{"compound": "Ti2PdN(11-20) surface", "space_group": "P6_3/mmc", "system": "7.4 Å thick film", "method": "r²SCAN+D3(BJ)-ATM", "remark": "doubtful: it includes the strain energy of another functional's geometry", "surface energy [J/m²]": 2.4}
{"compound": "Tl6SI4", "space_group": "P4/mnc", "system": "indium on the thallium site (site 1 of 2), 1/24 substitution", "method": "hybrid DFT (HSE06)", "substitution energy [eV]": 0.3}
{"compound": "W3VS7Se", "space_group": "P3m1", "system": "tellurium on the selenium site, 1/4 substitution", "method": "DFT (r2SCAN)", "remark": "doubtful: it includes the strain energy of another functional's geometry", "substitution energy [eV]": 1.1}
{"compound": "BiAlO3", "system": "thin film exposing the (001) face, thickness ≈ 10 Å, indices referred to the ordered cell, Y substituted for the outermost Bi", "method": "DFT (r2SCAN)", "electron affinity [eV]": 2.5}
{"compound": "Pt2Ag", "space_group": "P3", "system": "neutral vacancy on the silver sublattice (next to 5 Ag and 7 Pt), 36-atom simulation cell", "method": "r²SCAN+SOC", "density of states within about 0.4 eV of the Fermi level [states/eV per atom]": 0.788}
{"compound": "Au2Cu3InSn6", "space_group": "P-3m1", "method": "HSE12", "density of states within about 0.4 eV of the Fermi level [states/eV per atom]": 0.328}
{"compound": "Ru2Co3Ni2(010) surface", "space_group": "Cm", "system": "5.3 Å thick film", "method": "hybrid DFT (HSE06)", "density of states within about 0.2 eV of the Fermi level [states/eV per atom]": 0.292, "spin polarisation near the Fermi level [%]": -22.23, "largest spin moment on one atom [μB]": 2.315}
{"compound": "Cs2KI3", "system": "thin film exposing the (11-20) face, ~10 Å slab cut parallel to {110} of the cubic parent structure, with Na occupying the outermost Cs sites", "method": "hybrid DFT (HSE06)", "ionization potential [eV]": 6.1}
{"compound": "AgCu", "space_group": "P4/mmm", "method": "EAM (force field)", "elastic constant C44 [GPa]": 57.19, "Poisson's ratio (Hill average)": 0.386, "longitudinal speed of sound in a polycrystal [km/s]": 3.997, "transverse speed of sound in a polycrystal [km/s]": 1.723, "elastic Debye temperature [K]": 235.8}
{"compound": "Co2BiO6", "space_group": "P-31m", "method": "PET-OMat-S (machine-learned potential)", "lowest optical phonon at the zone centre (negative if imaginary) [cm⁻¹]": 124.3}
{"compound": "RuIr4(110) surface", "space_group": "I4/m", "system": "17.1 Å thick film", "method": "DFT (PBEsol)", "surface energy [J/m²]": 3.7}
{"compound": "Ti2Fe3Pt4(001) surface", "space_group": "C2/m", "system": "23.0 Å thick film", "method": "hybrid DFT (HSE06)", "calculated band gap [eV]": 0.0}
{"compound": "TaNb7(100) surface", "space_group": "I4/mmm", "system": "4.6 Å thick film", "method": "DFT (PBEsol)", "remark": "doubtful", "density of states within about 0.2 eV of the Fermi level [states/eV per atom]": 1.324}
{"compound": "ScCu5Ga7", "space_group": "Cm", "system": "silicon on the gallium site (next to 4 Cu, 9 Ga and 1 Sc), 1/14 substitution", "method": "DFT (r2SCAN)", "density of states within about 0.4 eV of the Fermi level [states/eV per atom]": 0.247}
{"compound": "Ta2Nb2MoP5", "space_group": "P-6m2", "system": "neutral molybdenum self-interstitial, 30-atom simulation cell", "method": "optB88-vdW", "density of states within about 0.4 eV of the Fermi level [states/eV per atom]": 0.428}
{"compound": "TaNbO5", "space_group": "C2", "method": "SOGGA11-X", "calculated widest gap near the Fermi level [eV]": 6.508, "calculated gap between filled and empty levels [eV]": 6.508}